Simulation summary

Task: estimate the PBEsol result for InAl2As2Sb (100) [I-4m2] (6.3 Å thick film) (remark: doubtful).
Answer: work function φ 4.90 eV